Calculated properties

| crystal | space group | system | method | result |
|---|---|---|---|---|
| Mg4Ga2N | I41/amd | (110) surface, 6.0 Å film | DFT (r2SCAN) | mean nearest-neighbour distance 2.150 Å; distance between the top and bottom atomic planes of the slab 5.272 Å; separation of the closest pair of atoms 1.952 Å |
| inverse spinel Mg2TiO4 | Imma | neutral Mg-on-Ti antisite, supercell of 28 atoms | WC | total magnetization of the cell 1.998 μB; largest atomic spin magnetic moment 0.193 μB |
| L12 MnPd3 | Pm-3m | (111) surface, 6.7 Å film | PBEsol+DMFT | largest local d moment surviving at long times in the paramagnet 4.183 μB; maximum instantaneous local moment of a d shell 4.253 μB |
| In3GaN2As2 | Cm | (010) facet, 5.7 Å thick layer | DFT (PBEsol) | electron affinity (EA) 4.47 eV |